Calculated properties

According to PBE0-D3(BJ)//ωB97X-D3(BJ), the gas-phase ion-pair formation e⁻ + ZrF4(SMe2) → ZrF4⁻ + Me2S⁺ + e⁻ (remark: not checked against measurements) has a thermochemical threshold energy at 0 K of 8.60 eV.
According to r2SCAN with half a core hole, an O atom (neighbours Ga at 1.81 Å (which has 4 O), Zn at 1.92 Å (4 O), In at 2.11 Å (5 O); 2.8 Å from the defect) at an O vacancy (charge 0; the missing O was bonded to 2 In, 1 Ga and 1 Zn; nearest metals Ga at 1.8 Å, In at 2.1 Å, In at 2.1 Å, Zn at 2.5 Å and Ga at 3.5 Å) in amorphous In-Ga-Zn-O (In:Ga:Zn = 5:1:3) (broadened by 1 eV, energy scale aligned to the experimental peak of ZnO) (remark: not checked against measurements; a learned potential made the glass) has a peak cross-section of the O K-edge absorption (1st of 3 peaks) of 0.61 Mb, a peak cross-section of the O K-edge absorption (2nd of 3 peaks) of 1.23 Mb and a peak cross-section of the O K-edge absorption (3rd of 3 peaks) of 0.59 Mb.
At the PBE0-D3(BJ) on r2SCAN+rVV10 geometries level, one Ar atom in a-GeS2 (guest in the most stable position of one cell, its centre 3.25 Å from the nearest atom of the empty glass, nearest guest–host pair Ar–Ge at 3.40 Å) (remark: not checked against measurements; a learned potential made the glass) shows a solution energy (from the free gas, negative if bound) of -0.13 eV.
At the DFT-HSE06 level, the complex formed by a substitutional C impurity at the N site and H in an interstitial position (C_N–H_i) in wurtzite aluminum nitride (P6_3mc) (charge +1, spin 1/2, about Cs symmetry, nucleus: H with 1 C at 1.10 Å, part of the defect, 1.1 Å from the atom with the most spin) shows a principal ¹H hyperfine value (smallest in size) of -12.6 MHz, a principal ¹H hyperfine value (middle in size) of -30.8 MHz and a principal ¹H hyperfine value (largest in size) of -67.4 MHz.
According to PBEsol + transition-state theory with r2SCAN vibrations, orthorhombic lutetium monosilicide (Cmcm) (0.2 atomic percent excess silicon) (remark: the same calculation in r2SCAN missed its lab check on diffusion in compounds; a lower path may exist) has a Arrhenius activation energy at 300 °C of the net-transport (not tracer) diffusivity of Si (along b) of 2.76 eV, a log10 of the net-transport (not tracer) diffusivity of Si in cm²/s at 100 °C (along b) of -42.8, a log10 of the net-transport (not tracer) diffusivity of Si in cm²/s at 300 °C (along b) of -29.9 and a log10 of the net-transport (not tracer) diffusivity of Si in cm²/s at 400 °C (along b) of -26.2.
At the ωB97M-V//r2SCAN+rVV10 level, the reaction O-H* + Si2Cl6 → O-Si(SiCl3)Cl2* + HCl (first ligand exchange; SiCl3 = trichlorosilyl) on hydroxylated α-Al2O3(0001), with 15.3 bridging OH per nm² (1.37 nm² cell) (remark: not checked against measurements; that state lies past the path's highest saddle) shows an adsorption energy before reaction (negative if bound) of -0.66 eV.
According to HSE06 on r2SCAN geometries, an O atom (bonded to 3 In and 1 Ga at 1.85 to 2.32 Å) in amorphous indium-gallium oxide (3:1 In:Ga) (pristine structure from quench run 4) (remark: such values missed their lab check; a learned potential made the glass) has a quadrupole coupling C_Q of ¹⁷O of -2.61 MHz.
At the PBEsol ΔSCF on r2SCAN+rVV10 geometries level, a C atom (in a molecule with no bond to the surface; bonded to O and 2 C; one of 2 alike) of intact adsorbed acetylacetone (enol) on α-cristobalite SiO2(101) with 2.4 OSiMe3 and 2.4 OH per nm² (coverage 0.61 per nm²) (remark: not checked against measurements; one of several forms of this termination; at best metastable, as a reacted form is lower) shows a core-level C 1s binding-energy shift (relative to C bonded to O and 2 C in gaseous Hacac, 1.25, 1.43 and 1.50 Å from its heavy neighbours) of -0.51 eV.
According to DFT-HSE06, one added water molecule (whole or as two hydroxyls) in amorphous In-Ga-Zn oxide (In:Ga:Zn = 5:1:6) (at a site beside a void where it rests at charge 0 as a whole molecule, with O bonded to Zn at 2.05 Å, Zn at 2.29 Å) (remark: a learned potential made the glass; not checked against measurements, and a related check on crystals missed; one site in one model) has an energy as two hydroxyls less that as the whole molecule of 0.04 eV.
According to HSE06 on r2SCAN geometries, an O atom (bonded to 2 In and 2 Ga; 2.78 Å from the defect) at an O vacancy (charge +2; the missing O was bonded to 2 In and 2 Ga; nearest metals In at 2.1 Å, Ga at 2.4 Å, Ga at 2.5 Å, In at 2.5 Å and Ga at 3.6 Å) in amorphous indium-gallium oxide (1:2 In:Ga) (remark: such values missed their lab check; a learned potential made the glass) has a quadrupole coupling C_Q of ¹⁷O of 4.15 MHz.
According to LAK ΔSCF on r2SCAN geometries, an O atom (neighbours Ga at 1.94 Å (which has 5 O), In at 2.08 Å (5 O), In at 2.20 Å (6 O), In at 2.24 Å (6 O)) in a-InGaZnO4 (cooling rate 3 K/ps) (pristine structure from quench run 4) (remark: not checked against measurements; a learned potential made the glass) has a core-level O 1s binding-energy shift (relative to its element's mean in the defect-free film) of 0.21 eV.
At the scalar-relativistic PBE0 level, the Xe + Cs system (two neutral atoms in free space) (collision treated classically, repulsive wall only, lowest state found, as a function of relative translational energy) (remark: not checked against measurements) shows a momentum-transfer cross section (at 100 eV) of 7.13 Å², a momentum-transfer cross section (at 300 eV) of 4.19 Å², a momentum-transfer cross section (at 1000 eV) of 2.22 Å² and a momentum-transfer cross section (at 3000 eV) of 1.16 Å².
At the ωB97M-V//PBE0-D3(BJ) level, the gas-phase reaction [Ca(OMe)2]2 → 2 Ca(OMe)2 (remark: not checked against measurements) shows a dissociation enthalpy at 298 K of 232.6 kJ/mol, a Gibbs energy of reaction at 298 K and 1 bar of 189 kJ/mol, a Gibbs energy of reaction at 500 K and 1 bar of 157 kJ/mol and a Gibbs energy of reaction at 700 K and 1 bar of 124 kJ/mol.
At the DFT-HSE06 level, self-trapped holes (a peroxide at charge +2) in amorphous In-Ga-Zn oxide (In:Ga:Zn = 10:1:1) (on atoms within a few Å of an O site at the top of the valence band, originally bonded to Ga at 1.89 Å, In at 2.10 Å, In at 2.25 Å, In at 2.38 Å, Fermi level at the conduction band minimum, against the perfect film) (remark: a learned potential made the glass; not checked against measurements, and a related check on crystals missed; a single hole may be bound too weakly; one site in one model) shows a formation energy (charge +1) of 1.59 eV.
At the r2SCAN ΔSCF on r2SCAN+rVV10 geometries level, a Hf atom (bonded to 4 N, and to 2 O of the surface) of intact adsorbed Hf(NEtMe)4 on clean monoclinic HfO2(-111) surface (θ = 0.76 nm⁻²) (remark: its lab check passed, but had no case like this; less sure for a transition metal in a compound) shows a core-level Hf 4f7/2 binding-energy shift (relative to the substrate's own line) of -0.91 eV, an initial-state part of the Hf 4f7/2 shift (relative to the substrate's own line) of -0.85 eV and a final-state (screening) part of the Hf 4f7/2 shift (relative to the substrate's own line) of -0.06 eV.
At the CCSD(T)//ωB97X-D3(BJ) level, the gas-phase dissociative ionization e⁻ + BH3(SMe2) → BH2(SMe2) + H⁺ + 2 e⁻ (remark: not checked against measurements) shows a thermochemical threshold energy at 0 K of 17.63 eV.
At the ωB97M-V//ωB97X-D3(BJ) level, gaseous SbO(OH) (name: hydroxooxoantimony) shows a ground-state spin multiplicity of 1.
According to r2SCAN+rVV10, a 6-atom Nb cluster on Ru(0001) (lowest heaped or upright form) has a shortest Nb-Nb distance within the cluster of 2.60 Å, a shortest distance to a surface Ru atom of 2.35 Å, a net Bader charge on the cluster of 3.06 e, a net Hirshfeld spin moment on the cluster of 0.0 μB and an adhesion energy against the free cluster frozen in this shape (positive if bound) of 22.54 eV.
At the r2SCAN-D4//PBE0-D3(BJ) level, the gas-phase reaction SeH(hmds) → Se + SiMe3(NHSiMe3) (hmds: bis(trimethylsilyl)amido) (remark: not checked against measurements; the products need a change of spin) shows an activation enthalpy at 298 K (one step) of 129.7 kJ/mol.
At the r2SCAN+rVV10 level, antipolar orthorhombic (Pbca) ZrO2 with Sc on 6.25% of the cation sites and Nb on 6.25% of the cation sites (stress-free, one quasi-random Zr28Sc2Nb2O64 cell) shows an effective coordination number of Sc of 6.8, a mean bond length of Sc of 2.167 Å, an effective coordination number of Zr of 6.8, a mean bond length of Zr of 2.147 Å, an effective coordination number of Nb of 6.7 and a mean bond length of Nb of 2.052 Å.
According to RPBE//PBE0-D3(BJ), the gas-phase reaction SiH3OC(CF3)(CHC(CF3)(O)) → SiH3OC(CF3)(CHCO) + CF3 (remark: not checked against measurements) has a reaction enthalpy at 298 K of 272.1 kJ/mol.
According to DFT-PBEsol, Al-doped rutile TiO2 with 2 Al replacing Ti and 1 O vacancy per 16 formula units ((001) film, biaxial strain η = -2%, minimum-energy configuration among those sampled, Cm space group, ideal rutile coordinates with a ≤ b, single domain, strain-clamped, at 0 K) (remark: the same calculation in r2SCAN+rVV10 missed its lab check; the rutile cell can't hold a distortion that may lower it; a very soft mode makes the permittivity uncertain normal to the film; functionals disagree over twofold along one direction; functionals disagree on whether it's polar; the cell is polar, so this may be a frozen ferroelectric's response; undoped rutile TiO2 comes out much too soft) has a lowest principal static permittivity of 67.1, a middle principal static permittivity of 104 and a highest principal static permittivity of 2010.
According to HSE06 ΔSCF on r2SCAN+rVV10 geometries, a surface O atom (bonded to H and Ti, and to Ti of the adsorbate; 0.4 Å above the adsorbate-free surface's top heavy atom) beside the adsorbed product of the step O-H* + TiCl4 → O-TiCl3* + HCl on hydroxylated anatase TiO2(001), with 4.7 terminal OH per nm² (coverage 0.78 per nm²) (remark: its lab check passed, but had no case like this; the real surface's full reconstruction is left out; the product may have lower forms) has a core-level O 1s binding energy (from the vacuum level of the adsorbate-free surface, calibrated to one measured line) of 537.73 eV and a core-level O 1s binding-energy shift (relative to the substrate's own line) of 1.97 eV.
At the DFT-HSE06 level, an O vacancy near the interface of SiO2 deposited on the polar faces of GaN (3.6 Å into amorphous SiO2 from interface 1 (Ga face, (0001), of GaN), site bonded to 2 Si) (remark: one site in one model; a metastable level; a nearby site is lower; a lower state of another sort isn't counted; this method missed its lab check) shows a transition level above valence band of GaN (+1/0) of 2.16 eV, a transition level below conduction band of GaN (+1/0) of 1.06 eV, a transition level above valence band of amorphous SiO2 (+1/0) of 3.21 eV and a transition level below conduction band of amorphous SiO2 (+1/0) of 4.26 eV.
According to harmonic transition-state theory on rev-vdW-DF2, CO* → C* + O* on Ni/Si-terminated NiSi(111) (remark: this method missed its lab check on barriers) has a log10 of the forward rate constant in s⁻¹ (200 °C) of 2.3, a log10 of the forward rate constant in s⁻¹ (300 °C) of 4.0, a log10 of the forward rate constant in s⁻¹ (400 °C) of 5.2 and a log10 of the reaction probability per collision from the gas (300 °C) of -3.6.
At the LAK on r2SCAN geometries level, SnO2 (P42/mnm) with Cl on 2.08% of the O sites (1.1×10²¹ cm⁻³) (periodic array of neutral dopants, at the undoped r2SCAN lattice, site symmetry mm2, no spin-orbit coupling) (remark: not checked against measurements; another form is close in energy, and other methods may prefer it) shows a dopant scattering potential for electrons (rms matrix element times cell volume, between states 0.65 Å⁻¹ apart and 1.50 eV from the band edge) of 48 eV Å³.
At the ωB97X-D3(BJ) level, gaseous BCl(NH2)2⁺ (doublet, cation of: diaminochloroborane) shows a Hirshfeld charge on the B atom of 0.26 e, a Hirshfeld charge on the Cl atom of 0.02 e, a Hirshfeld charge on each amido ligand of 0.36 e, a Hirshfeld spin population on the B atom of -0.01, a Hirshfeld spin population on the Cl atom of -0.02 and a Hirshfeld spin population on each amido ligand of 0.52.
According to DFT-r2SCAN, θ-CuAl2 symmetric tilt grain boundary (112)[1-10] with substitutional Mn on Al sites (areal solute density 1.21 atoms/nm²) (remark: may include another fault beside the boundary; a lower structure may exist) has a shortest Mn-Cu distance of 2.64 Å, a shortest Mn-Al distance of 2.68 Å, an expansion normal to the boundary, relative to the clean one of -0.03 Å and a magnetic moment of the Mn solute of 3.71 μB.
At the PBEsol ΔSCF on r2SCAN+rVV10 geometries level, an Al atom (bonded to O and 2 C, and to Si and 2 Ti of the surface) of intact adsorbed AlMe2(OiPr) on bare C54-TiSi2(001) (coverage 0.64 per nm²) (remark: not checked against measurements; the thin slab distorts; the surface is metastable, as it has a lower form; a bond of the surface opens) shows a core-level Al 2p3/2 binding-energy shift (relative to Al bonded to O and 2 C in gaseous AlMe2(OiPr), after adding the adsorbate-free surface's work function) of -1.91 eV.
At the DFT-PBEsol level, Ge-doped tetragonal ZrO2 (P42/nmc) with 25% of the cation sites substituted (fully relaxed, single Zr24Ge8O64 SQS) (remark: the same calculation in r2SCAN+rVV10 missed its lab check; the tetragonal cell is distorted, and is tetragonal only on average) shows a mean static permittivity (at fixed strain) of 32.9, a lowest principal static permittivity (at fixed strain) of 19.2, a middle principal static permittivity (at fixed strain) of 38.6 and a highest principal static permittivity (at fixed strain) of 41.0.
According to DFT-r2SCAN, P21/c Hf0.5Zr0.5O2 with 6.25% of the cations replaced by Al, charge-balanced by O vacancies at 1.56% site concentration (in-plane lattice fixed to the polar phase's (001) plane at 0% biaxial strain, most stable orientation of this phase, one Hf15Zr15Al2O63 special quasirandom structure) (remark: not checked against measurements) has a shortest edge of the pseudocubic cell of 5.030 Å, a middle edge of the pseudocubic cell of 5.261 Å and a longest edge of the pseudocubic cell of 5.286 Å.
According to PBE0-D3(BJ), the gas-phase reaction Zn(C2H5)(acac) → Zn(C2H5)(CH3) + CH3C(O)CHCO (acac: acetylacetonate) (remark: not checked against measurements) has a reaction enthalpy at 298 K of 231.0 kJ/mol and a reaction entropy at 298 K and 1 bar of 203 J/(mol K).